Computed values

PtInGa (space group F-43m), (110) surface, 6.5 Å film
functional: DFT-PBEsol
average nearest-neighbor distance: 2.616 angstrom
vertical distance between the film's topmost and bottommost nuclei: 4.792 angstrom
shortest interatomic contact: 2.529 angstrom

In (space group R3̄m), (0001) surface plane, 14.2 Å thick film
functional: DFT-PBE
average nearest-neighbor distance: 3.353 angstrom
vertical distance between the film's topmost and bottommost nuclei: 11.30 angstrom
shortest interatomic contact: 3.353 angstrom

Bi1 Sb3 Se2 Te4 (space group Cm), (010) surface plane, 4.2 Å thick film
functional: DFT-PBE
average nearest-neighbor distance: 2.706 angstrom
vertical distance between the film's topmost and bottommost nuclei: 5.023 angstrom
shortest interatomic contact: 2.578 angstrom

Ge1 Pb1 S1 Se1 (space group Pmn2₁), (010) surface plane, 11.5 Å thick film
functional: DFT-PBEsol
average nearest-neighbor distance: 2.615 angstrom
vertical distance between the film's topmost and bottommost nuclei: 8.515 angstrom
shortest interatomic contact: 2.465 angstrom

As2 In3 P1 (space group I4̄m2), (100) surface plane, 8.5 Å thick film
functional: DFT-r2SCAN
average nearest-neighbor distance: 2.581 angstrom
vertical distance between the film's topmost and bottommost nuclei: 7.016 angstrom
shortest interatomic contact: 2.525 angstrom

Au1 Cu1 Sn2 (space group P3̄m1), (101̄0) surface plane, 14.9 Å thick film
functional: DFT-PBE
average nearest-neighbor distance: 2.690 angstrom
vertical distance between the film's topmost and bottommost nuclei: 13.30 angstrom
shortest interatomic contact: 2.635 angstrom

C3 Hf1 Ta2 (space group Immm), (001) surface plane, 14.4 Å thick film
functional: DFT-PBE
average nearest-neighbor distance: 2.223 angstrom
vertical distance between the film's topmost and bottommost nuclei: 12.90 angstrom
shortest interatomic contact: 2.119 angstrom

AuCu2Sn (space group Ama2), (100) surface, 4.3 Å film
functional: DFT-PBEsol
average nearest-neighbor distance: 2.613 angstrom
vertical distance between the film's topmost and bottommost nuclei: 2.397 angstrom
shortest interatomic contact: 2.504 angstrom

Se2 Ta1 (space group P6₃/mmc), 2D sheet, thickness of 2 layers
functional: PBE+D3(BJ)
average nearest-neighbor distance: 2.597 angstrom
vertical height h between the lowest and highest atoms: 9.729 angstrom
mean spacing of neighbouring layers: 6.359 angstrom

argutite (GeO₂), (110) surface plane, 6.3 Å thick film
functional: DFT-r2SCAN
average nearest-neighbor distance: 1.813 angstrom
vertical distance between the film's topmost and bottommost nuclei: 5.835 angstrom
shortest interatomic contact: 1.777 angstrom

La1 O4 Ta1 (space group Cmc2₁), (010) surface plane, 22.5 Å thick film
functional: DFT-PBE
average nearest-neighbor distance: 2.037 angstrom
vertical distance between the film's topmost and bottommost nuclei: 20.72 angstrom
shortest interatomic contact: 1.881 angstrom

Ni1 Si2 Zr1 (space group Pmn2₁), (100) surface plane, 7.7 Å thick film
functional: DFT-PBEsol
average nearest-neighbor distance: 2.408 angstrom
vertical distance between the film's topmost and bottommost nuclei: 6.026 angstrom
shortest interatomic contact: 2.279 angstrom